Computed values

DFT-r2SCAN gives FeAl(100) surface (Pm-3m) (17.0 Å slab, cut between atomic planes 1.42 Å apart, with Fe outermost on one side and Al on the other, reconstructed in a cell of 5.68 × 5.68 Å, on the side cut with Fe outermost, for the Al atom 1.10 Å below the outermost atom) (remark: a lower, probably false magnetic state was set aside) a q_Bader of 1.30 e and a closest Al-Fe contact of 2.573 Å. DFT-r2SCAN gives BeO(0001) surface (P6_3mc) (wurtzite structure, 21.9 Å slab, with a stepped cut in a cell of 5.39 × 5.39 Å at 60°, on one of the slab's two faces, for the outermost Be atom) (remark: may depend on the slab's thickness) a q_Bader of 1.72 e and a closest Be-O contact of 1.561 Å. DFT-r2SCAN gives the (111) surface of SrTiO3 (Pm-3m) (cubic perovskite structure, 15.8 Å slab, with a stepped cut in a cell of 5.52 × 9.57 Å, for the outermost O atom) (remark: in r2SCAN the structure is unstable, or nearly so, even before it's strained; may depend on the slab's thickness) a q_Bader of -1.16 e and a closest O-Ti contact of 1.716 Å. DFT-r2SCAN predicts that TiN(111) surface (Fm-3m) (17.1 Å slab, with a stepped cut in a cell of 5.98 × 5.98 Å at 60°, on one of the slab's two faces, for the N atom 0.90 Å below the outermost atom) (remark: r2SCAN probably overstates the clean faces' magnetism) has a net Bader charge, the lower of its 2 different values of -1.60 e, a net Bader charge, the higher of its 2 different values of -1.59 e, a nearest-neighbor N–Ti distance (smaller of 2 distinct values) of 1.859 Å and a longer of the 2 distinct N–Ti nearest-neighbour distances of 1.861 Å. DFT-r2SCAN gives InAs(111) surface (F-43m) (21.2 Å slab, with a stepped cut in a cell of 8.64 × 8.64 Å at 60°, on one of the slab's two faces, for the As atom 1.06 Å below the outermost atom) (remark: may depend on the slab's thickness) a q_Bader of -0.67 e and a closest As-In contact of 2.625 Å. DFT-r2SCAN predicts that TaN(100) surface (Fm-3m) (15.4 Å slab, with a stepped cut in a cell of 3.11 × 6.22 Å, on one of the slab's two faces, for the Ta atom 2.46 Å below the outermost atom) (remark: in r2SCAN the structure is unstable, or nearly so, even before it's strained; may depend on the slab's thickness; r2SCAN probably overstates the clean faces' magnetism; the clean faces are a reconstruction, which may need heat to form; the slab has begun to turn into another phase) has a q_Bader of 1.93 e and a closest Ta-N contact of 2.09 Å. DFT-r2SCAN gives the (001) surface of BaTiO3 (P4mm) (tetragonal perovskite structure, 16.5 Å slab, with a stepped cut in a cell of 7.94 × 7.94 Å, on one of the slab's two faces, for the Ti atom 1.78 Å below the outermost atom) (remark: in r2SCAN the structure is unstable, or nearly so, even before it's strained; may depend on the slab's thickness) a q_Bader of 2.26 e and a closest Ti-O contact of 1.771 Å. DFT-r2SCAN gives ZnO(0001) surface (P6_3mc) (wurtzite structure, 20.9 Å slab, with a stepped cut in a cell of 6.48 × 6.48 Å at 60°, on one of the slab's two faces, for the O atom 0.25 Å below the outermost atom) (remark: may depend on the slab's thickness) a q_Bader of -1.20 e and a closest O-Zn contact of 1.866 Å.